Simulation summary

When an O vacancy with added N near the interface of amorphous HfO2 on amorphous InGa3Zn2O8 (1.4 Å into the amorphous InGa3Zn2O8 from interface 1) is calculated with DFT-r2SCAN (remark: one site in one model; one charge is only metastable; the glass itself may hold the carrier; includes a wider rearrangement of the stack; the same calculation in HSE06 missed its lab check), the E(+1/0) − E_V, with E_V of amorphous InGa3Zn2O8 is 2.34 eV and the E(+1/-1) − E_V, with E_V of amorphous InGa3Zn2O8 is 1.76 eV.